Calculated properties

r2SCAN+rVV10 run on OH-terminated amorphous HfO2 (6.7 OH nm⁻²), full inhibitor layer of iodoethane (bound by EtI → C2H5* + I*), surface cell area 1.19 nm², 1.7 molecules nm⁻² (remark: one patch of a glass that a learned potential made) finished: mean d(C-O) of the bonds to the surface = 1.45 Å, mean Bader (QTAIM) charge of a molecule's largest adsorbed fragment = 0.57 e, change in the surface-normal dipole moment per cell compared with the uninhibited surface, positive if its positive end is on the vacuum side = -0.55 e Å
r2SCAN+rVV10 run on native oxide of tungsten, modeled as amorphous WO3 with 4.1 OH per nm², full inhibitor layer of 3-hexyne (bound by hexyne + H* → C6H11*), surface cell area 1.46 nm², 2.7 molecules nm⁻² (remark: one patch of a glass that a learned potential made) finished: mean d(C-O) of the bonds to the surface = 1.37 Å, mean Bader (QTAIM) charge of a molecule's largest adsorbed fragment = 0.73 e, change in the surface-normal dipole moment per cell compared with the uninhibited surface, positive if its positive end is on the vacuum side = 0.98 e Å